With r2SCAN, we obtain for BaHg2Tl2 (P42/mnm) (r2SCAN structure) a (ρ₀λ)_a, constant mean free path of 39.5 ×10⁻¹⁶ Ω m², a (ρ₀λ)_c, constant mean free path of 22.3 ×10⁻¹⁶ Ω m² and a ρλ product (constant mean free path, from the direction-averaged conductivity) of 31.4 ×10⁻¹⁶ Ω m².

Calculations on BaAuSn3 (I4mm) (r2SCAN structure) with r2SCAN + SOC yield a (ρ₀λ)_a, constant mean free path of 20.0 ×10⁻¹⁶ Ω m², a (ρ₀λ)_c, constant mean free path of 82.1 ×10⁻¹⁶ Ω m² and a ρλ product (constant mean free path, from the direction-averaged conductivity) of 26.7 ×10⁻¹⁶ Ω m².

With LAK, we obtain for Nb$_{2}$CAs MAX phase (r2SCAN-relaxed structure) a (ρ₀λ)_a, constant mean free path of 14.0 ×10⁻¹⁶ Ω m², a (ρ₀λ)_c, constant mean free path of 10.8 ×10⁻¹⁶ Ω m² and a ρλ product (constant mean free path, from the direction-averaged conductivity) of 12.8 ×10⁻¹⁶ Ω m².

With TASK, we obtain for Cu$_{2}$ScSi$_{2}$ (No. 139) (remark: not checked against measurements) a (ρ₀λ)_a, constant mean free path of 18.5 ×10⁻¹⁶ Ω m², a (ρ₀λ)_c, constant mean free path of 18.2 ×10⁻¹⁶ Ω m² and a directionally averaged resistivity–mean free path product, constant-λ approximation of 18.4 ×10⁻¹⁶ Ω m².

With TASK, we obtain for RuHfP (No. 189) (remark: not checked against measurements; the lattice has imaginary phonons at 295 K in one or more functionals) a (ρ₀λ)_a, constant mean free path of 33.8 ×10⁻¹⁶ Ω m², a (ρ₀λ)_c, constant mean free path of 8.24 ×10⁻¹⁶ Ω m² and a directionally averaged resistivity–mean free path product, constant-λ approximation of 16.6 ×10⁻¹⁶ Ω m².

Calculations on Chevrel phase LiMo6Se8 (R-3) (r2SCAN structure) with PBEsol yield a (ρ₀λ)_a, constant mean free path of 39.6 ×10⁻¹⁶ Ω m², a (ρ₀λ)_c, constant mean free path of 47.2 ×10⁻¹⁶ Ω m² and a ρλ product (constant mean free path, from the direction-averaged conductivity) of 41.8 ×10⁻¹⁶ Ω m².

Calculations on β′-AgMg with RPBE (remark: not checked against measurements) yield a ρ₀λ figure of merit in the constant-mean-free-path approximation of 9.48 ×10⁻¹⁶ Ω m².

With r2SCAN + SOC, we obtain for CaPtAl (Pnma) (r2SCAN structure, axes b < a < c) a (ρ₀λ)_a, constant mean free path of 23.6 ×10⁻¹⁶ Ω m², a b-axis ρ₀λ figure of merit in the constant-mean-free-path approximation of 10.6 ×10⁻¹⁶ Ω m², a (ρ₀λ)_c, constant mean free path of 48.5 ×10⁻¹⁶ Ω m² and a ρλ product (constant mean free path, from the direction-averaged conductivity) of 19.1 ×10⁻¹⁶ Ω m².

With r2SCAN + SOC, we obtain for IrY$_{3}$ (No. 62) (relaxed using the r2SCAN functional, c the shortest axis and b the longest) a (ρ₀λ)_a, constant mean free path of 74.1 ×10⁻¹⁶ Ω m², a b-axis ρ₀λ figure of merit in the constant-mean-free-path approximation of 71.8 ×10⁻¹⁶ Ω m², a (ρ₀λ)_c, constant mean free path of 64.2 ×10⁻¹⁶ Ω m² and a ρλ product (constant mean free path, from the direction-averaged conductivity) of 69.8 ×10⁻¹⁶ Ω m².

With r2SCAN + SOC, we obtain for GaBaGe (No. 194) (r2SCAN-relaxed structure) a (ρ₀λ)_a, constant mean free path of 23.0 ×10⁻¹⁶ Ω m², a (ρ₀λ)_c, constant mean free path of 31.1 ×10⁻¹⁶ Ω m² and a ρλ product (constant mean free path, from the direction-averaged conductivity) of 25.2 ×10⁻¹⁶ Ω m².

Calculations on Sc2RuSi2 (C2/m) (r2SCAN structure, axes b < c < a) with LAK yield a ρλ product (constant mean free path, from the direction-averaged conductivity) of 30.5 ×10⁻¹⁶ Ω m².

With LAK, we obtain for Rh$_{2}$LiSi$_{2}$ (No. 127) (r2SCAN-relaxed structure) a (ρ₀λ)_a, constant mean free path of 19.9 ×10⁻¹⁶ Ω m², a (ρ₀λ)_c, constant mean free path of 17.4 ×10⁻¹⁶ Ω m² and a ρλ product (constant mean free path, from the direction-averaged conductivity) of 19.0 ×10⁻¹⁶ Ω m².

With HSE06, we obtain for B2 AuMg (r2SCAN-relaxed structure) a ρ₀λ figure of merit in the constant-mean-free-path approximation of 8.83 ×10⁻¹⁶ Ω m².

With LAK, we obtain for FeB-type titanium monosilicide (No. 62) (crystal structure from r²SCAN, cell edges b, c, a in order of increasing length) a (ρ₀λ)_a, constant mean free path of 33.0 ×10⁻¹⁶ Ω m², a b-axis ρ₀λ figure of merit in the constant-mean-free-path approximation of 29.9 ×10⁻¹⁶ Ω m², a (ρ₀λ)_c, constant mean free path of 32.9 ×10⁻¹⁶ Ω m² and a ρλ product (constant mean free path, from the direction-averaged conductivity) of 31.8 ×10⁻¹⁶ Ω m².

With PBEsol, we obtain for LaNiP (P63/mmc) (r2SCAN structure) a (ρ₀λ)_a, constant mean free path of 19.2 ×10⁻¹⁶ Ω m², a (ρ₀λ)_c, constant mean free path of 68.5 ×10⁻¹⁶ Ω m² and a ρλ product (constant mean free path, from the direction-averaged conductivity) of 25.3 ×10⁻¹⁶ Ω m².

Calculations on Ru$_{6}$ScP$_{4}$ (No. 187) (r2SCAN-relaxed structure) with LAK yield a (ρ₀λ)_a, constant mean free path of 46.8 ×10⁻¹⁶ Ω m², a (ρ₀λ)_c, constant mean free path of 9.47 ×10⁻¹⁶ Ω m² and a ρλ product (constant mean free path, from the direction-averaged conductivity) of 20.2 ×10⁻¹⁶ Ω m².

Calculations on In$_{9}$Ir$_{2}$Ba (No. 191) (r2SCAN-relaxed structure) with r2SCAN yield a (ρ₀λ)_a, constant mean free path of 50.9 ×10⁻¹⁶ Ω m², a (ρ₀λ)_c, constant mean free path of 33.1 ×10⁻¹⁶ Ω m² and a ρλ product (constant mean free path, from the direction-averaged conductivity) of 43.2 ×10⁻¹⁶ Ω m².

With r2SCAN, we obtain for RuLaSi$_{3}$ (No. 107) (r2SCAN-relaxed structure) a (ρ₀λ)_a, constant mean free path of 20.7 ×10⁻¹⁶ Ω m², a (ρ₀λ)_c, constant mean free path of 12.4 ×10⁻¹⁶ Ω m² and a ρλ product (constant mean free path, from the direction-averaged conductivity) of 16.9 ×10⁻¹⁶ Ω m².

With LAK, we obtain for MoSi2-type CuHf$_{2}$ (No. 139) (r2SCAN-relaxed structure) a (ρ₀λ)_a, constant mean free path of 16.2 ×10⁻¹⁶ Ω m², a (ρ₀λ)_c, constant mean free path of 25.6 ×10⁻¹⁶ Ω m² and a ρλ product (constant mean free path, from the direction-averaged conductivity) of 18.5 ×10⁻¹⁶ Ω m².

With HSE06, we obtain for Heusler InNi$_{2}$Mg (r2SCAN-relaxed structure) a ρ₀λ figure of merit in the constant-mean-free-path approximation of 7.60 ×10⁻¹⁶ Ω m².

Calculations on Y2RhSi3 (P63/mmc) (r2SCAN structure) with LAK yield a (ρ₀λ)_a, constant mean free path of 34.9 ×10⁻¹⁶ Ω m², a (ρ₀λ)_c, constant mean free path of 24.8 ×10⁻¹⁶ Ω m² and a ρλ product (constant mean free path, from the direction-averaged conductivity) of 30.7 ×10⁻¹⁶ Ω m².

With r2SCAN + SOC, we obtain for Pd5HgP (P4/mmm) (r2SCAN structure) a (ρ₀λ)_a, constant mean free path of 14.7 ×10⁻¹⁶ Ω m², a (ρ₀λ)_c, constant mean free path of 12.9 ×10⁻¹⁶ Ω m² and a ρλ product (constant mean free path, from the direction-averaged conductivity) of 14.0 ×10⁻¹⁶ Ω m².

With PBEsol, we obtain for Al$_{2}$YSi$_{2}$ (No. 164) (r2SCAN-relaxed structure) a (ρ₀λ)_a, constant mean free path of 12.5 ×10⁻¹⁶ Ω m², a (ρ₀λ)_c, constant mean free path of 86.6 ×10⁻¹⁶ Ω m² and a ρλ product (constant mean free path, from the direction-averaged conductivity) of 17.4 ×10⁻¹⁶ Ω m².

With HSE06, we obtain for PtSrGe (No. 198) (r2SCAN-relaxed structure) a ρ₀λ figure of merit in the constant-mean-free-path approximation of 41.8 ×10⁻¹⁶ Ω m².